DFT results

Si vacancy near the SiO2/4H-SiC interface on the polar faces (model 3), depth 5.8 Å in 4H-SiC from interface 1, Si-face (0001) 4H-SiC/SiO2, 4-fold C-coordinated site
functional: hybrid DFT (HSE06)
remark: one site in one model; this method missed its lab check
isotropic C-13 hyperfine coupling of the atom with the most spin (charge state -1): 46.3 MHz